DFT results

DFT-LDA predicts that Pt1 S1 Sn1 Te3 in P1 (remark: doubtful: it includes the strain energy of another functional's geometry) has a mixing enthalpy with respect to C2/m SnPtTe4 and C2/m SnPtS4 of 32.07 meV atom⁻¹.